Simulation summary

amorphous Si3N4 with surface densities of 4.3 NH2 and 4.3 NH per nm², reaction N-H* + HfCp(NMe2)3 → N-Hf(C5H5)(NMe2)2* + HNMe2 (HfCp(NMe2)3 = (cyclopentadienyl)tris(dimethylamido)hafnium) at a full inhibitor layer of acetic acid (bound by AcOH + NH2* → C2H3O2* + NH3; 4.3 per nm²), less one molecule per cell,, 1.16 nm² supercell; optB88-vdW//r²SCAN+rVV10 (remark: not checked against measurements; its edge-sharing tetrahedra may be unusually reactive; one patch of a glass that a learned potential made; the slab has a lower form); saddle-point energy relative to the isolated reactants 0.28 eV; ΔE‡ (from the adsorbed state) 1.43 eV; ΔE‡ shift of the TS level by the inhibitor (inhibited − uninhibited, best site on each) 0.89 eV; reaction energy with the products still adsorbed, referenced to the separated reactants -0.30 eV; E(separated products) − E(separated reactants) -1.01 eV
amorphous Al2O3 with 7.2 OH per 100 Å² of surface, reaction MoCl5 → MoCl4* + Cl* at a full inhibitor layer of iodoethane (bound by EtI + H* → C2H5* + HI; 4.5 per nm²), less one molecule per cell,, 1.11 nm² supercell; rev-vdW-DF2//r²SCAN+rVV10 (remark: not checked against measurements; a higher saddle may lie on the way; an unconfirmed saddle; one patch of a glass that a learned potential made; the slab has a lower form); saddle-point energy relative to the isolated reactants -0.17 eV; ΔE‡ (from the adsorbed state) 0.44 eV; ΔE‡ shift of the TS level by the inhibitor (inhibited − uninhibited, best site on each) 1.24 eV